Crystal, Case, Functional, Remark, "Infrared intensity (per cell, field normal to the surface) [km/mol]"
Si(110) surface with all other sites capped by H, "band of the rock of SiH3 bonded to Ge (4 modes per cell) at the reacting site after the step Si2H6(g) → SiH3* + SiH3* (at two bonded surface atoms (bare Ge and bare Ge)), 1.3 nm² surface cell", rev-vdW-DF2, not checked against measurements; the product may have lower forms, 2.1
amorphous SiO2 with 4.1 F atoms/nm², "band of the symmetric Si-F stretch of F bonded to Si (one mode per cell), 1.5 nm² surface cell", PBEsol, "not checked against measurements; one small patch, and a learned potential made the glass", 3.8